{"formula": "NaAgSe", "sg": "P4/nmm, #129", "xc": "PBE0", "theoretical largest Eg near the Fermi energy [eV]": 1.946, "theoretical gap between the highest occupied and lowest unoccupied levels [eV]": 1.946}
{"formula": "Mo4Se5S3", "sg": "Cm, #8", "case": "two-dimensional (2D) nanosheet, 1 layer thick", "xc": "HSE06@PBE", "remark": "doubtful", "CBM depth below vacuum [eV]": 3.49}
{"formula": "copper", "case": "(001) surface plane, thickness t = 5.4 Å", "xc": "rVV10", "E_vac − EF [eV]": 4.86, "experiment": "work function 4.59 eV (fcc, single crystal, (001) face)"}
{"formula": "ZrSnSTe2Se", "case": "two-dimensional (2D) nanosheet", "xc": "SevenNet-l3i5 (machine-learned potential)", "heat of formation [eV/atom]": -0.67}
{"formula": "hexagonal zinc telluride", "sg": "P63mc, #186", "case": "substitutional I on the Te site (I(Te)), substituted fraction x = 1/18", "xc": "r2SCAN meta-GGA", "remark": "doubtful: it includes the strain energy of another functional's geometry", "substitution energy E_sub [eV]": 1.46}
{"formula": "arsenopyrite-type FeSbS", "case": "(010) surface plane, thickness t = 11.7 Å", "xc": "DFT (PBE)", "remark": "doubtful: the gap is so narrow that the bands may be crossed or inverted", "theoretical VBM–CBM gap [eV]": 0.14}
{"formula": "cerium oxytelluride", "sg": "I4/mmm, #139", "xc": "HSEsol", "magnetization M [μB/atom]": 0.40}
{"formula": "SnGeRhVTe6", "case": "sheet", "xc": "r2SCAN meta-GGA", "remark": "doubtful", "ionization energy [eV]": 4.95}
{"formula": "W2Mo", "sg": "Cmme, #67", "case": "(110) surface plane, thickness t = 6.4 Å", "xc": "DFT (PBE)", "remark": "doubtful: it includes the strain energy of another functional's geometry", "surface energy per unit area [J/m²]": 3.40}
{"formula": "In2GaAl2P5", "sg": "R3m, #160", "xc": "r2SCAN+rVV10", "remark": "doubtful: it includes the strain energy of another functional's geometry", "heat of formation [eV/atom]": -0.50}
{"formula": "PdAu", "sg": "Pm-3m, #221", "case": "(110) surface plane, thickness t = 9.1 Å", "xc": "MACE-MPA-0 (machine-learned potential)", "surface energy per unit area [J/m²]": 1.08}
{"formula": "chromium(III) oxychloride", "sg": "Pmmn, #59", "case": "two-dimensional (2D) nanosheet, 1 layer thick", "xc": "DFT (PBE)", "ionization energy [eV]": 5.74}